Simulation summary

formula & space group & theory & result \\
\hline
Mg$_3$Ag$_5$ & P$\bar{4}$m2, No. 115 & DFT (LDA) & density 7.64 g/cm³; states at Fermi level 0.31 per eV per atom \\
Hf$_2$N$_2$Po & P2$_1$/m, No. 11 & DFT (r2SCAN) & density 10.54 g/cm³; energy above competing phases 9 meV/atom; cohesive energy 6.43 eV/atom \\
Hg2CdTe2S & Cmc21 & r2SCAN+rVV10 & density 7.10 g/cm³; energy above competing phases 56 meV/atom; cohesive energy 2.13 eV/atom \\
Ba2Cd2As2S & R-3m & r2SCAN+rVV10 & density 5.62 g/cm³; energy above competing phases 2 meV/atom; cohesive energy 3.60 eV/atom \\
Ti$_2$MnOs$_3$ & P$\bar{3}$m1, No. 164 & DFT (r2SCAN) & density 13.98 g/cm³; cohesive energy 6.67 eV/atom; states at Fermi level 0.424 per eV per atom \\
Pb$_2$LuTaO$_6$ & R3, No. 146 & r2SCAN+rVV10 & density 10.19 g/cm³; energy above competing phases 10 meV/atom; cohesive energy 6.27 eV/atom \\
KThIr$_3$Ge$_3$ & P4/nmm, No. 129 & r2SCAN+rVV10 & density 10.93 g/cm³; energy above competing phases 78 meV/atom; cohesive energy 5.89 eV/atom; states at Fermi level 0.39 per eV per atom \\
RhPtBi$_2$ & P$\bar{3}$m1, No. 164 & OFR2 & density 13.73 g/cm³; states at Fermi level 0.52 per eV per atom \\
K$_3$Ba$_5$Pt$_4$Zn$_3$C$_{12}$P & P3m1, No. 156 & r2SCAN+rVV10 & density 5.43 g/cm³; energy above competing phases 24 meV/atom; cohesive energy 5.39 eV/atom; states at Fermi level 0.31 per eV per atom \\
Na$_3$CuGeSi$_3$ & Pmn2$_1$, No. 31 & DFT (r2SCAN) & density 2.83 g/cm³; cohesive energy 3.20 eV/atom; states at Fermi level 0.037 per eV per atom \\
Co$_2$NiSi & I$\bar{4}$m2, No. 119 & DFT (r2SCAN) & density 8.09 g/cm³; energy above competing phases 75 meV/atom; cohesive energy 4.94 eV/atom; states at Fermi level 0.73 per eV per atom \\
LiPtRhO$_4$ & P2$_1$/m, No. 11 & DFT (r2SCAN) & density 7.71 g/cm³; energy above competing phases 11 meV/atom; cohesive energy 4.56 eV/atom \\
Li2H3IO6 & Cm & r2SCAN+D4 & density 3.67 g/cm³; energy above competing phases 7 meV/atom \\
MoSi & P213 & DFT (r2SCAN) & density 7.18 g/cm³; cohesive energy 5.46 eV/atom; states at Fermi level 0.614 per eV per atom \\
Mg$_{29}$Ga$_2$Te$_{32}$ & P$\bar{4}$2m, No. 111 & r2SCAN+rVV10 & density 3.88 g/cm³; energy above competing phases 26 meV/atom; cohesive energy 3.16 eV/atom \\
Rb$_3$CrSe$_4$ & Pnma, No. 62 & r2SCAN+rVV10 & density 3.99 g/cm³; energy above competing phases 53 meV/atom; cohesive energy 3.19 eV/atom \\